- TiVMo2O6 (titanium vanadium molybdenum oxide) (space group R3, rhombohedral): r²SCAN-L theoretical bandgap 0.00 eV